{"compound": "α-cristobalite SiO2(101) with 4.9 single silanols per nm²", "system": "etch step (*O)2SiF2 + MeOH(g) → (*O)SiF2(OCH3) + *OH (MeOH breaking the Si-O back bond; once the site has reacted with 1 HF), 1.63 nm² cell", "method": "transition-state theory on r2SCAN+rVV10", "remark": "this method missed its lab check on barriers; a higher saddle may lie on the way", "log10 of the rate of crossing the barrier in s⁻¹ (from the gas at 1 Torr, per free site, 250 °C)": -2.7, "log10 of the rate of crossing the barrier in s⁻¹ (from the gas at 1 Torr, per free site, 600 °C)": -1.2, "log10 of the rate constant of crossing the barrier in s⁻¹ (from the adsorbed state, 25 °C)": -7.1, "log10 of the rate constant of crossing the barrier in s⁻¹ (from the adsorbed state, 250 °C)": 0.8, "log10 of the rate constant of crossing the barrier in s⁻¹ (from the adsorbed state, 600 °C)": 5.1}
{"compound": "α-AlF3(01-12), five-coordinated site", "system": "ligand transfer F* + GeCl4 → Cl* + GeFCl3, which hands Cl to a top Al atom (originally bonded to 5 F), 1.92 nm² cell", "method": "transition-state theory on ωB97M-V//r2SCAN+rVV10", "remark": "r2SCAN+rVV10 missed its lab check on barriers; a lower path may exist; the products lie above the transition state", "log10 of the rate of crossing the barrier in s⁻¹ (from the gas at 1 Torr, per free site, 150 °C)": 1.8, "log10 of the rate of crossing the barrier in s⁻¹ (from the gas at 1 Torr, per free site, 250 °C)": 1.5, "log10 of the rate of crossing the barrier in s⁻¹ (from the gas at 1 Torr, per free site, 350 °C)": 1.3, "log10 of the rate constant of crossing the barrier in s⁻¹ (from the adsorbed state, 150 °C)": 5.8, "log10 of the rate constant of crossing the barrier in s⁻¹ (from the adsorbed state, 250 °C)": 7.0, "log10 of the rate constant of crossing the barrier in s⁻¹ (from the adsorbed state, 350 °C)": 7.8}
{"compound": "clean Ge(001)-2x1", "system": "reaction AsH3(g) → AsH2* + H* (dissociative adsorption; AsH2 goes to the Si atom and H to the Ge atom) at the two atoms of one dimer (bare Ge and bare Si), 2.56 nm² cell", "method": "transition-state theory on r2SCAN+rVV10", "remark": "this method missed its lab check on barriers", "log10 of the rate of crossing the barrier in s⁻¹ (from the gas at 1 Torr, per free site, 300 °C)": 4.6, "log10 of the rate of crossing the barrier in s⁻¹ (from the gas at 1 Torr, per free site, 400 °C)": 4.3, "log10 of the rate of crossing the barrier in s⁻¹ (from the gas at 1 Torr, per free site, 500 °C)": 4.0, "log10 of the rate constant of crossing the barrier in s⁻¹ (from the adsorbed state, 300 °C)": 7.5, "log10 of the rate constant of crossing the barrier in s⁻¹ (from the adsorbed state, 400 °C)": 8.3, "log10 of the rate constant of crossing the barrier in s⁻¹ (from the adsorbed state, 500 °C)": 8.8}
{"compound": "OH/NH-terminated β-Si3N4(0001) (6.0 OH/nm², 6.0 NH/nm²)", "system": "etch step (*N)2(*NH)Si(OH) + HF(g) → (*N)(*NH)SiF(OH) + *NH (HF breaking the Si-N back bond (to *N), with a neighbouring group of the surface as the proton's relay), 1.50 nm² cell", "method": "transition-state theory on HSE06-D3(BJ)//r2SCAN+rVV10 with a ωB97M-V cluster correction", "remark": "r2SCAN+rVV10 missed its lab check on barriers; the surface is metastable, as it has a lower form", "log10 of the rate of crossing the barrier in s⁻¹ (from the gas at 1 Torr, per free site, 25 °C)": -16.1, "log10 of the rate of crossing the barrier in s⁻¹ (from the gas at 1 Torr, per free site, 250 °C)": -8.2, "log10 of the rate of crossing the barrier in s⁻¹ (from the gas at 1 Torr, per free site, 600 °C)": -3.9, "log10 of the rate constant of crossing the barrier in s⁻¹ (from the adsorbed state, 25 °C)": -13.8, "log10 of the rate constant of crossing the barrier in s⁻¹ (from the adsorbed state, 250 °C)": -2.5, "log10 of the rate constant of crossing the barrier in s⁻¹ (from the adsorbed state, 600 °C)": 3.4}
{"compound": "hydroxylated monoclinic HfO2(001) with 7.6 bridging OH/nm²", "system": "reaction O-Hf(NEtMe)3* + H2O → O-Hf(NEtMe)2(OH)* + HNEtMe (co-reactant's ligand exchange; following O-H* + Hf(NEtMe)4 → O-Hf(NEtMe)3* + HNEtMe; the grafted Hf is bonded to two O and one OH of the surface), 1.06 nm² cell", "method": "transition-state theory on ωB97M-V//r2SCAN+rVV10", "remark": "r2SCAN+rVV10 missed its lab check on barriers; a higher saddle may lie on the way; the barrier may be largely the molecule's release from another site", "log10 of the rate of crossing the barrier in s⁻¹ (from the gas at 1 Torr, per free site, 200 °C)": 2.2, "log10 of the rate of crossing the barrier in s⁻¹ (from the gas at 1 Torr, per free site, 300 °C)": 2.2, "log10 of the rate of crossing the barrier in s⁻¹ (from the gas at 1 Torr, per free site, 400 °C)": 2.1, "log10 of the rate constant of crossing the barrier in s⁻¹ (from the adsorbed state, 100 °C)": 1.0, "log10 of the rate constant of crossing the barrier in s⁻¹ (from the adsorbed state, 200 °C)": 3.5, "log10 of the rate constant of crossing the barrier in s⁻¹ (from the adsorbed state, 300 °C)": 5.1}
{"compound": "clean Al-adatom-reconstructed AlN(0001)-2×2", "system": "reaction H2(g) → H* + H* (dissociative adsorption; H goes to the Al rest atom and H to the Al adatom) at an adatom and the nearest rest atom (bare Al and bare Al), 1.00 nm² cell", "method": "transition-state theory on HSE06-D3(BJ)//r2SCAN+rVV10", "remark": "r2SCAN+rVV10 missed its lab check on barriers", "log10 of the rate of crossing the barrier in s⁻¹ (from the gas at 1 Torr, per free site, 1100 °C)": 4.7, "log10 of the rate of crossing the barrier in s⁻¹ (from the gas at 1 Torr, per free site, 1350 °C)": 4.6, "log10 of the rate of crossing the barrier in s⁻¹ (from the gas at 1 Torr, per free site, 1600 °C)": 4.5}
{"compound": "clean Si(001)-(2×1) surface with a nearby Sn atom in the nearest equivalent top site without a bond to the reaction site", "system": "reaction GeH4(g) → GeH3* + H* (dissociative adsorption) at the two atoms of one dimer (bare Si and bare Si), 2.36 nm² cell", "method": "transition-state theory on RPBE//r2SCAN+rVV10", "remark": "r2SCAN+rVV10 missed its lab check on barriers", "log10 of the rate of crossing the barrier in s⁻¹ (from the gas at 1 Torr, per free site, 400 °C)": -0.4, "log10 of the rate of crossing the barrier in s⁻¹ (from the gas at 1 Torr, per free site, 600 °C)": 0.4, "log10 of the rate of crossing the barrier in s⁻¹ (from the gas at 1 Torr, per free site, 800 °C)": 0.9, "log10 of the rate of crossing the barrier in s⁻¹ (from the gas at 1 Torr, per free site, 1000 °C)": 1.3}
{"compound": "otherwise H-terminated Si(110)", "system": "reaction GeH3SiH3(g) → GeH3* + SiH3* (dissociative adsorption) at two bonded surface atoms (bare Si and bare Si), 1.25 nm² cell", "method": "transition-state theory on HSE06-D3(BJ)//r2SCAN+rVV10 with a ωB97M-V cluster correction", "remark": "r2SCAN+rVV10 missed its lab check on barriers; a lower path may exist", "log10 of the rate of crossing the barrier in s⁻¹ (from the gas at 1 Torr, per free site, 400 °C)": -1.4, "log10 of the rate of crossing the barrier in s⁻¹ (from the gas at 1 Torr, per free site, 600 °C)": -0.8, "log10 of the rate of crossing the barrier in s⁻¹ (from the gas at 1 Torr, per free site, 800 °C)": -0.3, "log10 of the rate of crossing the barrier in s⁻¹ (from the gas at 1 Torr, per free site, 1000 °C)": 0.0, "log10 of the rate constant of crossing the barrier in s⁻¹ (from the adsorbed state, 400 °C)": 5.6, "log10 of the rate constant of crossing the barrier in s⁻¹ (from the adsorbed state, 600 °C)": 7.1}
{"compound": "β-ZrF4(100)", "system": "ligand transfer F* + HCl → Cl* + HF, which hands Cl to a top Zr atom (originally bonded to 6 F), 1.54 nm² cell", "method": "transition-state theory on RPBE//r2SCAN+rVV10", "remark": "r2SCAN+rVV10 missed its lab check on barriers; a barrierless path may exist; the products lie above the transition state", "log10 of the rate of crossing the barrier in s⁻¹ (from the gas at 1 Torr, per free site, 150 °C)": -4.2, "log10 of the rate of crossing the barrier in s⁻¹ (from the gas at 1 Torr, per free site, 250 °C)": -3.0, "log10 of the rate of crossing the barrier in s⁻¹ (from the gas at 1 Torr, per free site, 350 °C)": -2.1}
{"compound": "fluorinated β-Ga2O3(010), with 2.9 terminal F and 8.7 bridging F per nm²", "system": "etch step *GaF3 + HF(g) → *GaF3-F + H (on 1 O) (HF splitting its H-F bond), 1.37 nm² cell", "method": "transition-state theory on HSE06-D3(BJ)//r2SCAN+rVV10", "remark": "not checked against measurements; the surface is metastable, as it has a lower form", "log10 of the rate of crossing the barrier in s⁻¹ (from the gas at 1 Torr, per free site, 600 °C)": 2.9, "log10 of the rate constant of crossing the barrier in s⁻¹ (from the adsorbed state, 25 °C)": -4.7, "log10 of the rate constant of crossing the barrier in s⁻¹ (from the adsorbed state, 250 °C)": 3.0, "log10 of the rate constant of crossing the barrier in s⁻¹ (from the adsorbed state, 600 °C)": 7.1}
{"compound": "H-covered 4H-SiC(000-1)", "system": "reaction AlCH3(g) + H* → AlH(CH3)* (insertion in a surface bond) at a surface C atom, 0.98 nm² cell", "method": "transition-state theory on HSE06-D3(BJ)//r2SCAN+rVV10", "remark": "not checked against measurements", "log10 of the rate of crossing the barrier in s⁻¹ (from the gas at 1 Torr, per free site, 1100 °C)": -2.1, "log10 of the rate of crossing the barrier in s⁻¹ (from the gas at 1 Torr, per free site, 1350 °C)": -1.1, "log10 of the rate of crossing the barrier in s⁻¹ (from the gas at 1 Torr, per free site, 1600 °C)": -0.4, "log10 of the rate constant of crossing the barrier in s⁻¹ (from the adsorbed state, 1100 °C)": 5.4, "log10 of the rate constant of crossing the barrier in s⁻¹ (from the adsorbed state, 1350 °C)": 6.4}
{"compound": "OH/H-terminated Ge(100)-(2×1), one of each per dimer, with all OH groups on the same side of the dimer row", "system": "reaction O-H* + BCl3 → O-BCl2* + HCl (first ligand exchange), 1.28 nm² cell", "method": "transition-state theory on rev-vdW-DF2//r2SCAN+rVV10", "remark": "r2SCAN+rVV10 missed its lab check on barriers", "log10 of the rate of crossing the barrier in s⁻¹ (from the gas at 1 Torr, per free site, 400 °C)": 4.2, "log10 of the rate constant of crossing the barrier in s⁻¹ (from the adsorbed state, 100 °C)": 1.5, "log10 of the rate constant of crossing the barrier in s⁻¹ (from the adsorbed state, 200 °C)": 4.0, "log10 of the rate constant of crossing the barrier in s⁻¹ (from the adsorbed state, 300 °C)": 5.7, "log10 of the rate constant of crossing the barrier in s⁻¹ (from the adsorbed state, 400 °C)": 6.8}
{"compound": "bare GaAs(111)A(2×2) slab", "system": "reaction SiH4(g) → SiH3* + H* (dissociative adsorption; SiH3 goes to the As atom and H to the Ga atom) at two bonded surface atoms (bare Ga and bare As), 1.66 nm² cell", "method": "transition-state theory on RPBE//r2SCAN+rVV10", "remark": "r2SCAN+rVV10 missed its lab check on barriers; a higher saddle may lie on the way", "log10 of the rate of crossing the barrier in s⁻¹ (from the gas at 1 Torr, per free site, 400 °C)": -8.8, "log10 of the rate of crossing the barrier in s⁻¹ (from the gas at 1 Torr, per free site, 550 °C)": -6.8, "log10 of the rate of crossing the barrier in s⁻¹ (from the gas at 1 Torr, per free site, 700 °C)": -5.4}
{"compound": "otherwise H-terminated Si0.75Ge0.25(001)-(2×1), coherently strained to Si (−1.0% strain)", "system": "reaction Si2H6(g) → SiH3* + SiH3* (dissociative adsorption; SiH3 goes to the Si atom and SiH3 to the Ge atom) at the two atoms of one dimer (bare Si and bare Ge), 2.36 nm² cell", "method": "transition-state theory on r2SCAN+rVV10", "remark": "this method missed its lab check on barriers; one random arrangement of the alloy", "log10 of the rate of crossing the barrier in s⁻¹ (from the gas at 1 Torr, per free site, 400 °C)": 0.1, "log10 of the rate of crossing the barrier in s⁻¹ (from the gas at 1 Torr, per free site, 600 °C)": 0.6, "log10 of the rate of crossing the barrier in s⁻¹ (from the gas at 1 Torr, per free site, 800 °C)": 1.0, "log10 of the rate of crossing the barrier in s⁻¹ (from the gas at 1 Torr, per free site, 1000 °C)": 1.2, "log10 of the rate constant of crossing the barrier in s⁻¹ (from the adsorbed state, 400 °C)": 7.7, "log10 of the rate constant of crossing the barrier in s⁻¹ (from the adsorbed state, 600 °C)": 8.8}
{"compound": "otherwise hydrogen-covered silicon (001)-(2×1) surface", "system": "reaction Si2H6(g) → SiH3* + SiH3* (dissociative adsorption; SiH3 goes to the P atom and SiH3 to the Si atom) at the two atoms of one dimer (bare Si and bare P), 2.36 nm² cell", "method": "transition-state theory on HSE06-D3(BJ)//r2SCAN+rVV10 with a CCSD(T) cluster correction", "remark": "r2SCAN+rVV10 missed its lab check on barriers", "log10 of the rate of crossing the barrier in s⁻¹ (from the gas at 1 Torr, per free site, 400 °C)": 0.6, "log10 of the rate of crossing the barrier in s⁻¹ (from the gas at 1 Torr, per free site, 600 °C)": 1.1, "log10 of the rate of crossing the barrier in s⁻¹ (from the gas at 1 Torr, per free site, 800 °C)": 1.5, "log10 of the rate of crossing the barrier in s⁻¹ (from the gas at 1 Torr, per free site, 1000 °C)": 1.7, "log10 of the rate constant of crossing the barrier in s⁻¹ (from the adsorbed state, 400 °C)": 7.3, "log10 of the rate constant of crossing the barrier in s⁻¹ (from the adsorbed state, 600 °C)": 8.5}
{"compound": "H-covered In0.5Ga0.5P(001)-2×2", "system": "reaction GaCH3(g) + H* → GaH(CH3)* (insertion in a surface bond) at a surface P atom, one H on each dimer, 1.28 nm² cell", "method": "transition-state theory on ωB97M-V//r2SCAN+rVV10", "remark": "not checked against measurements; one random arrangement of the alloy", "log10 of the rate of crossing the barrier in s⁻¹ (from the gas at 1 Torr, per free site, 400 °C)": -0.5, "log10 of the rate of crossing the barrier in s⁻¹ (from the gas at 1 Torr, per free site, 550 °C)": 0.1, "log10 of the rate of crossing the barrier in s⁻¹ (from the gas at 1 Torr, per free site, 700 °C)": 0.5, "log10 of the rate constant of crossing the barrier in s⁻¹ (from the adsorbed state, 400 °C)": 6.2, "log10 of the rate constant of crossing the barrier in s⁻¹ (from the adsorbed state, 550 °C)": 7.3, "log10 of the rate constant of crossing the barrier in s⁻¹ (from the adsorbed state, 700 °C)": 8.1}
{"compound": "bare Cu(100)", "system": "etch step CF4(g) → CF3 (on 1 Cu) + F (on 2 Cu) (CF4 breaking its C-F bond), 1.01 nm² cell", "method": "transition-state theory on r2SCAN+rVV10", "remark": "not checked against measurements", "log10 of the rate of crossing the barrier in s⁻¹ (from the gas at 1 Torr, per free site, 25 °C)": -20.7, "log10 of the rate of crossing the barrier in s⁻¹ (from the gas at 1 Torr, per free site, 250 °C)": -10.0, "log10 of the rate of crossing the barrier in s⁻¹ (from the gas at 1 Torr, per free site, 600 °C)": -4.1, "log10 of the rate constant of crossing the barrier in s⁻¹ (from the adsorbed state, 25 °C)": -13.9, "log10 of the rate constant of crossing the barrier in s⁻¹ (from the adsorbed state, 250 °C)": -2.2}
{"compound": "non-crystalline HfF4", "system": "ligand transfer F* + SiHCl(CH3)2 → Cl* + SiHF(CH3)2, which hands Cl to a top Hf atom (originally bonded to 6 F), 1.39 nm² cell", "method": "transition-state theory on rev-vdW-DF2//r2SCAN+rVV10", "remark": "r2SCAN+rVV10 missed its lab check on barriers; one site of one small amorphous model", "log10 of the rate of crossing the barrier in s⁻¹ (from the gas at 1 Torr, per free site, 150 °C)": 0.6, "log10 of the rate of crossing the barrier in s⁻¹ (from the gas at 1 Torr, per free site, 250 °C)": 0.5, "log10 of the rate of crossing the barrier in s⁻¹ (from the gas at 1 Torr, per free site, 350 °C)": 0.5, "log10 of the rate constant of crossing the barrier in s⁻¹ (from the adsorbed state, 150 °C)": 5.8, "log10 of the rate constant of crossing the barrier in s⁻¹ (from the adsorbed state, 250 °C)": 7.1, "log10 of the rate constant of crossing the barrier in s⁻¹ (from the adsorbed state, 350 °C)": 8.0}
{"compound": "H-capped GaP(001)-2×2", "system": "reaction GaCH3(g) + H* → GaH(CH3)* (insertion in a surface bond) at a surface P atom, one H on each dimer, 1.18 nm² cell", "method": "transition-state theory on rev-vdW-DF2//r2SCAN+rVV10", "remark": "not checked against measurements", "log10 of the rate of crossing the barrier in s⁻¹ (from the gas at 1 Torr, per free site, 400 °C)": 3.7, "log10 of the rate of crossing the barrier in s⁻¹ (from the gas at 1 Torr, per free site, 550 °C)": 3.5, "log10 of the rate of crossing the barrier in s⁻¹ (from the gas at 1 Torr, per free site, 700 °C)": 3.4, "log10 of the rate constant of crossing the barrier in s⁻¹ (from the adsorbed state, 400 °C)": 9.3, "log10 of the rate constant of crossing the barrier in s⁻¹ (from the adsorbed state, 550 °C)": 9.9, "log10 of the rate constant of crossing the barrier in s⁻¹ (from the adsorbed state, 700 °C)": 10.4}
{"compound": "otherwise H-terminated Ge0.875Sn0.125(001)-(2×1), coherently strained to Ge (−1.9% strain)", "system": "reaction SiHCl3(g) → SiHCl2* + Cl* (dissociative adsorption) at the two atoms of one dimer (bare Ge and bare Ge), 2.56 nm² cell", "method": "transition-state theory on r2SCAN+rVV10", "remark": "this method missed its lab check on barriers; a barrierless path may exist; one random arrangement of the alloy", "log10 of the rate of crossing the barrier in s⁻¹ (from the gas at 1 Torr, per free site, 300 °C)": -0.1, "log10 of the rate of crossing the barrier in s⁻¹ (from the gas at 1 Torr, per free site, 400 °C)": 0.1, "log10 of the rate of crossing the barrier in s⁻¹ (from the gas at 1 Torr, per free site, 500 °C)": 0.2, "log10 of the rate constant of crossing the barrier in s⁻¹ (from the adsorbed state, 300 °C)": 7.9, "log10 of the rate constant of crossing the barrier in s⁻¹ (from the adsorbed state, 400 °C)": 8.5, "log10 of the rate constant of crossing the barrier in s⁻¹ (from the adsorbed state, 500 °C)": 8.9}
{"compound": "clean α-MoO3(010)", "system": "ligand transfer O* + BBr3 → O-BBr2* + Br*, which hands Br to a top Mo atom (originally bonded to 6 O), 1.29 nm² cell", "method": "transition-state theory on RPBE//r2SCAN+rVV10", "remark": "not checked against measurements; a higher saddle may lie on the way; the saddle covers only a later part of the step; the slab may be too thin", "log10 of the rate of crossing the barrier in s⁻¹ (from the gas at 1 Torr, per free site, 150 °C)": -18.1, "log10 of the rate of crossing the barrier in s⁻¹ (from the gas at 1 Torr, per free site, 250 °C)": -14.6, "log10 of the rate of crossing the barrier in s⁻¹ (from the gas at 1 Torr, per free site, 350 °C)": -12.2}
{"compound": "H-passivated Si(001)-2×1, except at the reaction site, with a single Sb atom in the closest non-bonded top-layer site of the same type", "system": "reaction SiH2Cl2(g) → SiH2Cl* + Cl* (dissociative adsorption) at the two atoms of one dimer (bare Si and bare Si), no H on Sb, 2.36 nm² cell", "method": "transition-state theory on RPBE//r2SCAN+rVV10", "remark": "r2SCAN+rVV10 missed its lab check on barriers", "log10 of the rate of crossing the barrier in s⁻¹ (from the gas at 1 Torr, per free site, 400 °C)": -0.9, "log10 of the rate of crossing the barrier in s⁻¹ (from the gas at 1 Torr, per free site, 600 °C)": -0.4, "log10 of the rate of crossing the barrier in s⁻¹ (from the gas at 1 Torr, per free site, 800 °C)": 0.0, "log10 of the rate of crossing the barrier in s⁻¹ (from the gas at 1 Torr, per free site, 1000 °C)": 0.3}